Calculated properties

According to DFT-r2SCAN, tetragonal ThSbN in I4/mmm, no. 139 has a formation energy per atom of -1.47 eV per atom. At the DFT-r2SCAN level, tetragonal LuNd₃N₄ in P4/mmm, no. 123 (temperature: 600, doping: 20) shows an inertial (conductivity) effective mass at 600 K with 10²⁰ electrons/cm³ of 0.21 m_0, a Nv*K* for electrons (n = 10²⁰ cm⁻³, T = 600 K) of 3.7, a maximum n-type power factor along the best axis at 600 K (τ = 10 fs) of 20.1 μW/(cm K²), a p-type conductivity mass at 600 K and a doping level of 10²⁰ cm⁻³ of 0.51 m_0, a Nv*K* for holes (p = 10²⁰ cm⁻³, T = 600 K) of 5.7 and a p-type PF_max (best axis, 600 K, τ = 10 fs) of 76.5 μW/(cm K²). According to anisotropic Eliashberg theory in PBEsol, AlB2-type ytterbium disilicide has a Tc obtained by solving the anisotropic Eliashberg equations of 0.0 K. At the DFT-HSE06 level, rhombohedral WAlO₃F₃ in R3, no. 146 shows a calculated Eg of 5.53 eV. According to HSE06+D3, trigonal ScAgP₂S₆ in P3̄1c, no. 163 has a calculated Eg of 2.95 eV. Experimentally, CoGe (Ni3Sn4 type, C2/m) has a density of 8.24 g/cm³ (pycnometric). According to DFT-PBE, hexagonal CoGe (cobalt monogermanide) in P6̄2m, no. 189 has a ρ_calc of 7.83 g/cm^3, an E_coh of 4.60 eV per atom and a total density of states (TDOS) at EF of 0.30 per eV per atom. At the a learned potential, harmonic, on a structure that the potential relaxed and DFT didn't level, LiBH4 in P213 shows a MLIP-predicted lowest ω_opt(Γ) (< 0 if imaginary) of 18 cm⁻¹, an ω_max(Γ) (MLIP, no LO-TO splitting) of 2502 cm⁻¹, a lowest phonon frequency at cell-doubling wavevectors from a machine-learning potential (negative if imaginary) of 67 cm⁻¹, a most negative phonon frequency (MLIP, 0 if no imaginary modes) of 0 cm⁻¹, a MLIP maximum phonon frequency of 2504 cm⁻¹ and an average phonon frequency from a machine-learning interatomic potential of 1010 cm⁻¹. At the r2SCAN+rVV10 with independent particles and HSE06's gap level, hexagonal WSi₂P₄ in P6₃/mmc, no. 194 shows an electronic contribution to the relative permittivity at the independent-particle level of 12.91, a spread of the absorption onset energy E_onset between polarisations of 0.54 eV, a theoretical maximum solar cell efficiency for a film 500 nm thick of 32.9 % and a linear absorption coefficient at a wavelength of 589 nm of 10.60 per μm. At the DFT-HSE06 level, orthorhombic NiTeO₄ in Cmmm, no. 65 shows a calculated Eg^dir of 2.23 eV. According to DFT-HSE06, monoclinic Sn₂P₂S₆ (tin hypothiodiphosphate) in Pc, no. 7 has a calculated Eg of 2.58 eV. According to r2SCAN+U, alpha-sodium ferrite in R3̄m, no. 166 has a conduction-band density of states effective mass of 8.24 m_0, a minimum interband spacing to the next-higher band over near-edge electron states of 0.80 eV, an effective electron mass mn* in the direction of lowest mass of 1.58 m_0, a vertical energy gap from the conduction band edge to the next band up of 0.90 eV, a valence-band DOS effective mass of 6.55 m_0 and a minimum energy spacing between the highest and second-highest valence bands near the band edge of 0.00 eV. At the DFT-r2SCAN level, tetragonal K₂Zr₂CBi₂ in I4/mmm, no. 139 shows a net magnetization of 0.00 μB/atom. According to DFT-HSE06, tetragonal Ga₂MgTe₄ in I4̄, no. 82 has a calculated Eg^dir of 2.25 eV. According to r2SCAN, of the electrons alone, at long wavelengths, tetragonal UK₂GeO₆ in P4₂/m, no. 84 has an optical anisotropy Δn of 0.002 and a RI of 1.811. At the HSE06+D3 level, orthorhombic Zn₄Se₂I₃Br in Pmm2, no. 25 shows a net magnetization of 0.00 μB/atom. According to r2SCAN with spin-orbit coupling, monoclinic ordered Sn₀.₅Ge₀.₅Te in Cm, no. 8 has a r²SCAN spin-splitting energy ΔE at the VBM of 57 meV, a r2SCAN spin splitting at the conduction band minimum of 82 meV, a Rashba parameter at the conduction band minimum (r2SCAN) of 2.09 eV Å, a r²SCAN single-axis weight of the spin polarisation at the bottom of the conduction band of 56 % and a valley splitting Δv of the valence band edge at the r²SCAN level of 57 meV. At the DFT-PBEsol level, tetragonal Al₂IrGe₃ in I4cm, no. 108 shows a formation energy per atom of -0.13 eV per atom. At the DFT-r2SCAN level, tetragonal W₂HfN in P4/nmm, no. 129 shows a net magnetization of 0.00 μB/atom. At the r2SCAN+rVV10 level, cubic CeCs₂Br₆ in Fm3̄m, no. 225 shows a net magnetization of 0.00 μB/atom. According to DFT-r2SCAN, tetragonal IrLiSi₄ in I4/mcm, no. 140 has a net magnetization of 0.00 μB/atom. At the r2SCAN+rVV10 level, orthorhombic AlAgCs₂P₂ in Ibam, no. 72 shows a net magnetization of 0.00 μB/atom. According to DFT-r2SCAN, tetragonal AgLi₄Cl₅ in I4/mmm, no. 139 (temperature: 300, carriers: holes, doping: 19) has a second-best-axis μp at 300 K computed with AMSET of 21 cm²/(V s), a polar optical phonon (POP) fraction of intrinsic hole scattering at 300 K of 95 %, a hole deformation potential of 4.4 eV and an ε∞ used in AMSET of 3.2. According to DFT-r2SCAN, rhombohedral ZnZrO₃ (zinc zirconate) in R3c, no. 161 (remark: without LO-TO splitting) has a highest optical phonon frequency at Γ of 737 cm⁻¹. According to DFT-r2SCAN, Tc3Pt4B5 in P-6m2 has an atomic volume of 11.4 Å³ per atom.